Calculated properties

Within r2SCAN meta-GGA, NbO(AsO4) in P4/n is found to have an electronic permittivity of 4.07, a lowest optical vibration at Γ of 96 cm⁻¹ and a highest vibration at Γ, with the longitudinal shift of 1019 cm⁻¹.
orthorhombic Ba2SiO4 was studied in r2SCAN meta-GGA, where its electronic permittivity equals 3.35, its lowest optical vibration at Γ equals 48 cm⁻¹ and its highest vibration at Γ, with the longitudinal shift equals 979 cm⁻¹.
Within HSE06 hybrid DFT, KNb3O8 in Pmmn is found to have an electronic permittivity of 3.51, a lowest optical vibration at Γ of 55 cm⁻¹ and a highest vibration at Γ, with the longitudinal shift of 1026 cm⁻¹.
Within r2SCAN meta-GGA, chalcopyrite AgAlTe2 is found to have an electronic permittivity of 7.57, a lowest optical vibration at Γ of 32 cm⁻¹ and a highest vibration at Γ, with the longitudinal shift of 329 cm⁻¹.
Sr2Al6O11 in Pnnm was studied in PBE0, where its electronic permittivity equals 2.82, its lowest optical vibration at Γ equals 50 cm⁻¹ and its highest vibration at Γ, with the longitudinal shift equals 968 cm⁻¹.
Within HSE06 hybrid DFT, KTbO2 in R-3m is found to have an electronic permittivity of 3.24, a lowest optical vibration at Γ of 97 cm⁻¹ and a highest vibration at Γ, with the longitudinal shift of 524 cm⁻¹.
Within PBE0, SrDy2O4 in Pnma is found to have an electronic permittivity of 3.70, a lowest optical vibration at Γ of 56 cm⁻¹ and a highest vibration at Γ, with the longitudinal shift of 630 cm⁻¹.
Within r2SCAN meta-GGA, CsYZnTe3 in Cmcm is found to have an electronic permittivity of 6.07.
Li3Zn2SbO6 in C2/m was studied in r2SCANh, where its electronic permittivity equals 3.44, its lowest optical vibration at Γ equals 101 cm⁻¹ and its highest vibration at Γ, with the longitudinal shift equals 700 cm⁻¹.
CdZn2S3 in Cmc21 was studied in r2SCANh, where its electronic permittivity equals 5.16, its lowest optical vibration at Γ equals 58 cm⁻¹ and its highest vibration at Γ, with the longitudinal shift equals 341 cm⁻¹.
Within r2SCANh, CuAlGeSe4 in I-4 is found to have an electronic permittivity of 7.30, a lowest optical vibration at Γ of 76 cm⁻¹ and a highest vibration at Γ, with the longitudinal shift of 382 cm⁻¹.
Within r2SCANh, MgTe2O5 in Pbcn is found to have an electronic permittivity of 3.95, a lowest optical vibration at Γ of 41 cm⁻¹ and a highest vibration at Γ, with the longitudinal shift of 833 cm⁻¹.
Within HSE06 hybrid DFT, thortveitite-type Cd2V2O7 is found to have an electronic permittivity of 3.88, a lowest optical vibration at Γ of 78 cm⁻¹ and a highest vibration at Γ, with the longitudinal shift of 1015 cm⁻¹.
Pb2B2O5 in P1 was studied in r2SCAN meta-GGA, where its electronic permittivity equals 4.27.
Ba2YBiO6 in R-3 was studied in r2SCAN meta-GGA, where its electronic permittivity equals 4.36, its lowest optical vibration at Γ equals 19 cm⁻¹, its highest vibration at Γ, with the longitudinal shift equals 691 cm⁻¹, its lowest polar vibration equals 89 cm⁻¹ and its static birefringence equals 0.739.
Lu2Ge2O7 in C2/m was studied in HSE06 hybrid DFT, where its electronic permittivity equals 3.16, its lowest optical vibration at Γ equals 64 cm⁻¹ and its highest vibration at Γ, with the longitudinal shift equals 1037 cm⁻¹.
Within HSE06, on the structure from r2SCAN+U+rVV10, Ca2TiWO6 in P21/c is found to have an electronic permittivity of 7.96.
Within r2SCANh, Mg2Sn2AsP3 in C2 is found to have an electronic permittivity of 8.01, a lowest optical vibration at Γ of 85 cm⁻¹ and a highest vibration at Γ, with the longitudinal shift of 386 cm⁻¹.
chalcopyrite-type BeSiP2 was studied in r2SCANh, where its electronic permittivity equals 8.30, its lowest optical vibration at Γ equals 200 cm⁻¹ and its highest vibration at Γ, with the longitudinal shift equals 624 cm⁻¹.
MgSn2O5 in Cmcm was studied in r2SCANh, where its electronic permittivity equals 3.36, its lowest optical vibration at Γ equals 88 cm⁻¹ and its highest vibration at Γ, with the longitudinal shift equals 782 cm⁻¹.
Within HSE06 hybrid DFT, Tb3In5S12 in P21/m is found to have an electronic permittivity of 6.70, a lowest optical vibration at Γ of 20 cm⁻¹ and a highest vibration at Γ, with the longitudinal shift of 377 cm⁻¹.
Within r2SCAN meta-GGA, Sc2SnO5 in Amm2 is found to have an electronic permittivity of 3.87, a lowest optical vibration at Γ of 108 cm⁻¹, a highest vibration at Γ, with the longitudinal shift of 814 cm⁻¹ and a mean frequency of the polar vibrations of 346 cm⁻¹.
Within HSE06 hybrid DFT, BaSrZnWO6 in F-43m is found to have an electronic permittivity of 4.21, a lowest optical vibration at Γ of -74 cm⁻¹ and a highest vibration at Γ, with the longitudinal shift of 862 cm⁻¹.
Within r2SCAN meta-GGA, CsRb2Ho(PO4)2 in P-3m1 is found to have an electronic permittivity of 2.73, a lowest optical vibration at Γ of 38 cm⁻¹ and a highest vibration at Γ, with the longitudinal shift of 1152 cm⁻¹.